First-principles data

Calculations on As2Mn2Th (space group I4/mmm, no. 139) with r²SCAN yield a magnetic moment of 0.00 μB per atom.

With r2SCAN+rVV10, we obtain for FeRbSe2 (space group I-4m2, no. 119) a magnetic moment of 0.00 μB per atom.

With r2SCAN+rVV10, we obtain for AsSeTi (space group C2/m, no. 12) a magnetic moment of 0.00 μB per atom.

Calculations on As2CaK3Na (space group P-4m2, no. 115) with r²SCAN yield a magnetic moment of 0.00 μB per atom.